Calculated properties

When the (11-20) surface of CrNbC2 [P-6m2] (8.7 Å film) is calculated with GGA-PBE (remark: doubtful), the work function is 3.77 eV. We ran GGA-PBEsol on the (001) surface of rock-salt niobium monocarbide [#225] (11.2 Å thick layer) and found that its work function is 3.80 eV. When NbC (Fm-3m) is measured, the work function is 3.8 eV. We ran DFT-LDA on the (010) surface of Pt2NiCd [C2/m] (8.3 Å film) and found that its work function is 5.03 eV. We ran DFT-LDA on the (010) surface of orthorhombic ZrNiSi2 [#31] (11.4 Å thick layer) and found that its work function is 3.21 eV. We ran GGA-PBE on the (100) surface of monoclinic HfZr5N6 [#12] (6.9 Å thick layer) and found that its work function is 2.14 eV. We ran RPBE on the (11-20) surface of rhombohedral TiNiSi4 [#166] (3.7 Å thick layer) and found that its work function is 3.99 eV. We ran r²SCAN on a (100) slab of Fe2Co4Ni (thickness ≈ 10 Å, indices referred to the ordered cell, Mn substituted for the outermost Co) and found that its work function is 4.19 eV. We ran GGA-PBEsol on the (010) surface of AuGa [Pnma] (5.6 Å film) and found that its work function is 4.40 eV. We ran BLYP on the (11-20) surface of PdPtSbBi [P3m1] (4.2 Å film) and found that its work function is 3.47 eV. When the (111) surface of PdTe2 [Pa-3] (11.4 Å film) is calculated with GGA-PBEsol, the work function is 4.98 eV. When a 2D sheet of trigonal Hf4SeS3Te4 [#156] (2-layer) is calculated with PBE+D3(BJ), the work function is 4.78 eV. When a sheet of VSSe [P63mc] (1 layer) is calculated with PW91 (remark: doubtful), the work function is 5.49 eV.